With ωB97M-V/SMD//B3LYP-D4, we obtain for the breaking of the Si–O bond by aqueous HF plus H$_{3}$O⁺ in a Si(NH$_{2}$)$_{2}$(OH)-OSiH$_{3}$ cluster representing silicon oxynitride (associative mechanism, 3 additional explicit waters, preformed etchant complex at 1 mol/L) (remark: this method missed its lab check; in ωB97M-V/SMD it lies below a neighboring minimum, so is no barrier from that side) a Gibbs energy of the fourth transition state relative to the separated reactants (2 H transfers, 25 °C) of -82.9 kJ/mol and a Gibbs energy of the fifth transition state relative to the separated reactants (H transfer, 25 °C) of -85.2 kJ/mol.
Calculations on an O vacancy near where Al$_{2}$O$_{3}$ meets the cation-terminated (001) face of In$_{0.5}$Ga$_{0.5}$As (5.8 Å into the amorphous Al2O3 from interface 2, the lower cation-terminated (001) face of In0.5Ga0.5As against Al2O3, at a site bonded to 3 Al, Fermi level at the VBM of In0.5Ga0.5As, against O2 molecules) with r2SCAN meta-GGA (remark: one site in one model; not checked against measurements) yield a formation energy (charge 0) of 6.53 eV.
Calculations on the gas-phase dissociation HfF4(SMe2)⁺ (in loosely held pieces) → HfF3(SMe2) + F⁺ with ωB97M-V//ωB97X-D3(BJ) (remark: not checked against measurements) yield a dissociation energy at 0 K of 15.40 eV.
With DD-PBE0, we obtain for F on O's site in amorphous In-Ga oxide (In:Ga = 1:5) (at an O site originally bonded to Ga at 1.89 Å, Ga at 1.93 Å, Ga at 2.06 Å, Ga at 2.28 Å) (remark: a learned potential made the glass; not checked against measurements; one site in one model; includes a lasting rearrangement of the glass) a reaction energy of filling the O vacancy (negative if favourable) (from ½F2, charge 0 when empty and +1 when filled, Fermi level at the conduction band minimum) of -4.40 eV and a reaction energy of filling the O vacancy (negative if favourable) (from ½F2, charge +2 when empty and +1 when filled, Fermi level at the conduction band minimum) of -5.02 eV.
Calculations on a Zn atom (bonded to 4 O and 1 H; to 4 O without the defect; 2.01 Å from the defect) at interstitial H (charge -1; as H on metal; nearest metals Ga at 1.6 Å, Zn at 2.0 Å, Zn at 2.4 Å, Ga at 3.1 Å and Zn at 3.1 Å) in a-InGaZnO$_{4}$ model prepared by cooling at 3 K/ps with HSE06 on r2SCAN geometries (remark: such values missed their lab check; a learned potential made the glass; usually not the lowest form at this charge) yield a quadrupole coupling C_Q of ⁶⁷Zn of -24.4 MHz.
With vdW-DF2, we obtain for CO$_{2}$(ads) on TiN(111) with NH termination, one NH on every next nitrogen lattice site (molecular adsorbate, areal density 1.08 nm⁻²) (remark: not checked against measurements; an idealized termination; at best metastable, as a reacted form is lower in r2SCAN+rVV10) an adsorption energy (negative if bound) of -0.18 eV.
With r2SCAN meta-GGA, we obtain for a Va$_{Hf}$ center in zircon-type HfSiO$_{4}$ (total magnetic moment 1 μB for q = -3 and 0 μB for q = -4) (remark: one charge is never the lowest (negative U); less sure for a partly filled level; a real capture probably passes through an excited state; from an extrapolated curve; such barriers missed their lab check, and real ones can be far lower) a classical capture barrier from the configuration-coordinate curves (hole capture at charge -4) of 0.37 eV.
With detailed balance with unit sticking on r2SCAN+rVV10//rev-vdW-DF2, we obtain for N$_{2}$(ads) on PtSi(011) (b < a < c setting) with outermost Si layer (remark: the same calculation in rev-vdW-DF2 missed its lab check on binding energies) a log10 of the desorption rate constant in s⁻¹ (200 °C) of 12.2, a log10 of the desorption rate constant in s⁻¹ (300 °C) of 12.2 and a log10 of the desorption rate constant in s⁻¹ (400 °C) of 12.3.
With r2SCAN meta-GGA, we obtain for tetragonal (P42/nmc) ZrO2 with Lu on 6.25% of the cation sites and Ta on 6.25% of the cation sites (stress-free, one quasi-random Zr28Lu2Ta2O64 cell) (remark: the same calculation in r2SCAN+rVV10 missed its lab check) an energy relative to the polar Pca21 phase of 26.3 meV per formula unit.
Calculations on one Pd atom on free-standing monolayer 1T-HfSe2 with two Se vacancies, one in each face and as close as they can be with RPBE on r2SCAN+rVV10 geometries (remark: not checked against measurements; the empty opening is metastable; leaving the opening costs more) yield a barrier to pass through the sheet from where it lands of 1.09 eV.
With rev-vdW-DF2//r2SCAN+rVV10, we obtain for C$_{2}$H$_{4}$ on bare tetragonal rutile SnO$_{2}$(110) (molecular adsorbate, areal density 0.78 nm⁻²) (remark: depends on the slab's thickness) an adsorption energy (negative if bound) of -1.45 eV.
With HSE06 hybrid DFT, we obtain for a trivalent silicon defect bonded to three Si atoms near the interface of La-doped HfO$_{2}$/SiO$_{2}$ on Si(001) (0.7 Å deep in Si, interface 1, top SiO$_{2}$/Si(001) interface) (remark: one site in one model; this method failed its lab check) a transition level above valence band of Si (0/-1) of 0.88 eV, a transition level below conduction band of Si (0/-1) of 0.25 eV, a transition level above valence band of amorphous SiO2 (0/-1) of 4.80 eV, a transition level below conduction band of amorphous SiO2 (0/-1) of 2.67 eV, a transition level above valence band of amorphous HfO2 (0/-1) of 3.22 eV and a transition level below conduction band of amorphous HfO2 (0/-1) of 2.33 eV.
Calculations on the reaction N-H* + MoO2Cl2 → N-MoO2Cl* + HCl at a full inhibitor layer of 2,2,6,6-tetramethyl-3,5-heptanedione (enol) (bound by Hthd + NH2* → C11H19O2* + NH3; 1.7 per nm²) on a-Si$_{3}$N$_{4}$ with an areal density of 4.3 per nm² for NH$_{2}$ and 4.3 per nm² for NH (1.16 nm² periodic slab, gas held at 10 Pa) with transition-state theory on optB88-vdW//r2SCAN+rVV10 (remark: not checked against measurements; from a constrained structure, not a true saddle; its edge-sharing tetrahedra may be unusually reactive; one patch of a glass that a learned potential made; the slab has a lower form; with estimated vibrations) yield a log10 of the net rate per site in s⁻¹, ignoring competing reactions (250 °C) of -12.8, a log10 of the net rate per site in s⁻¹, ignoring competing reactions (400 °C) of -10.0 and a log10 of the net rate per site in s⁻¹, ignoring competing reactions (550 °C) of -8.2.
With PBEsol on HSE06 geometries, we obtain for a nearest-neighbor F$_{O}$–F$_{i}$ pair in alpha-quartz SiO$_{2}$ (charge -1, spin 1/2, about C1 symmetry, nucleus: O with 2 Si at 1.59 to 1.69 Å, 3.95 Å from the atom with the most spin) (remark: this charge is never the stable one) an isotropic ¹⁷O hyperfine coupling a of -6.54 MHz, an axial ¹⁷O hyperfine coupling b (A∥ = a + 2b) of -1.16 MHz, a quadrupole coupling eQVzz/h of ¹⁷O of -5.26 MHz and a net spin on the atom (in its Voronoi cell) of 0.010 electrons.
Calculations on gas-phase CO elimination from RuF(CO)$_{2}$⁻ yielding RuF(CO)⁻ with ωB97M-V//ωB97X-D3(BJ) (remark: not checked against measurements; unsure, as CCSD(T) disagrees) yield a dissociation energy at 0 K of 2.25 eV.
With DFT-LDA, we obtain for the P21/c monoclinic phase of Hf$_{0.5}$Zr$_{0.5}$O$_{2}$ with Ca dopants on 6.25% of cation sites and W co-dopants on 6.25% (relaxed lattice parameters and positions (zero stress), one Hf$_{14}$Zr$_{14}$Ca$_{2}$W$_{2}$O$_{64}$ SQS, no configurational averaging) (remark: not checked against measurements) a shortest edge of the pseudocubic cell of 5.074 Å, a middle edge of the pseudocubic cell of 5.166 Å and a longest edge of the pseudocubic cell of 5.221 Å.
Calculations on the bcc W(110) / Si-terminated fluorite NiSi2(111) junction (listed from the bottom up, matched at 15:8 surface cells, strained by up to 2%, each crystal's close-packed rows turned from the last one's by 5°) with LAK + Landauer transport (remark: the same calculation in r2SCAN missed its lab check on sharp joins of pure metals; an idealized interface) yield a specific resistance of 3.39 fΩ m², a mean electron reflection probability (incident from the lower W) of 73.1 %, a mean electron reflection probability (incident from the upper NiSi2) of 61.6 % and a Landauer conductance per area of 0.1988 ×10¹⁵ S/m².
With ωB97M-V//ωB97X-D3(BJ), we obtain for the NCO⁻ + H dissociation channel of isolated HNCO⁻ (parent molecule: isocyanic acid) (remark: not checked against measurements; the ion is at best metastable) a dissociation energy at 0 K of 0.70 eV.
Calculations on rock-salt MgO with 6 Be for Mg in 16 formula units (one quasi-random cell, stress-free) with r2SCAN+rVV10 (remark: not checked against measurements; the rock-salt cell is probably only metastable; the rock-salt cell is far from its ideal form) yield an energy relative to 0.625 rock-salt MgO + 0.375 wurtzite BeO of 414.6 meV per formula unit.
Calculations on tetragonal (P42/nmc) Hf0.5Zr0.5O2 with P on 12.5% of the cation sites and compensating vacancies on 3.12% of the cation sites (stress-free, one quasi-random Zr14Hf13P4O64 cell) with r2SCAN meta-GGA (remark: not checked against measurements; the tetragonal cell is distorted, and is tetragonal only on average) yield a mean optical permittivity of 4.52.
With optB88-vdW//r2SCAN+rVV10, we obtain for the reaction Hf(NMe2)4 → C8H23HfN4* + H* (by C-H scission; Hf(NMe2)4 = tetrakis(dimethylamido)hafnium) at a full inhibitor layer of 3-hexyne (bound by hexyne → C6H9* + ½ H2; 3.0 per nm²) on bare (111) face of platinum (slab cell with a surface area of 1.67 nm²) (remark: not checked against measurements) a transition-state energy (relative to the separated reactants) of 0.53 eV, an activation barrier (from the adsorbed state) of 1.49 eV and a shift of the transition-state energy by the inhibitor (inhibited less uninhibited surface, each at its best site) of 3.44 eV.
With RPBE, we obtain for B2 ScPd (remark: not checked against measurements; the phonons aren't converged) a product ρλ of resistivity and mean free path (constant mean free path) of 8.11 ×10⁻¹⁶ Ω m².
With DD-PBE0, we obtain for a-In-Ga-Zn-O (In:Ga:Zn = 5:1:3) containing an H_i defect (remark: a learned potential made the glass; not checked against measurements; in r2SCAN it would probably ionise first at some sites; a larger cell would probably lower r2SCAN's barrier at some sites) a standard deviation over sites of the lowest single-hop barrier (charge -1, H moves among the metals) of 0.35 eV.
Calculations on water attack on the SiN_x model cluster Si(NH$_{2}$)F$_{2}$-NHSiH$_{3}$ in the aqueous phase with rupture of the Si–N bond (associative pathway in pure water, 3 extra explicit H2O) with LC-ωPBE-D3(BJ)/SMD//B3LYP-D4 (remark: this method missed its lab check; in ωB97M-V/SMD it lies below a neighboring minimum, so is no barrier from that side) yield a Gibbs energy of the third transition state relative to the separated reactants (2 H transfers, 25 °C) of 28.3 kJ/mol.